Computed values

At the r2SCAN+U level, SnVO4 (Cmmm) shows a formation energy of -2.2 eV per atom. At the r2SCAN level, a (011)-oriented surface of ordered Sr0.5Ca1.5Sn (Pmc21) (Ca-terminated, with Sn and Ca beneath and, on the other side, Sr-terminated, with CaSn beneath) shows a mean surface energy of 0.80 J/m² and a mean tensile surface stress averaged over directions of 0.1 N/m. At the r2SCAN level, a (001)-oriented surface of BaLaCuS3 (Pnma) (Ba-terminated, with S beneath and, on the other side, Cu-terminated, with S beneath) shows a mean surface energy of 0.59 J/m² and a mean tensile surface stress averaged over directions of 0.7 N/m. According to HSE06, the S(N)–C(N) center in wurtzite GaN has a transition level above valence band (+1/0) of 0.50 eV and a transition level below conduction band (+1/0) of 2.69 eV. At the r2SCAN with HSE06 band edges level, Cl on O's site in BiTeO4 (C2) (site 4c at 0.1 0.3 0.36) shows a transition level above valence band (+1/-1) of 2.49 eV and a transition level below conduction band (+1/-1) of 1.26 eV. According to r2SCAN, the (101) surface of BaAg2Ge2 (I4/mmm) (ending in Ba over Ag) has a work function of 1.7 eV. At the r2SCAN level, migration of the cesium vacancy in CsF (rock-salt, 1- charge state) shows a migration barrier (one hop, over the shortest distance, 4.25 Å) of 0.67 eV. At the r2SCAN level, a (010)-oriented surface of Dy3GaS6 (Cmc21) (terminated by 2 S, with S beneath) shows a surface energy of 1.0 J/m². At the r2SCAN level, a (100)-oriented surface of ordered Mg0.5Zn0.5S (Pna21) (MgZnS2-terminated, with MgZnS2 beneath) shows a filled surface states above valence top of 0.16 eV and a tensile surface stress averaged over directions of 0.0 N/m. At the r2SCAN level, a (100)-oriented surface of CsCl-type TiRu (terminated by a half-occupied layer of Ru, with Ti beneath) shows a work function of 3.2 eV. According to r2SCAN, a (100)-oriented surface of TiMoCu (P4/nmm) (terminated by a half-occupied layer of TiMoCu, with TiMoCu beneath) has a tensile surface stress averaged over directions of 2.4 N/m. According to r2SCAN+rVV10, the (010) surface of Cs2PdSb2 (Cmcm) (ending in Cs over CsSb2, from the bulk band edges) has an electron affinity of 1.6 eV.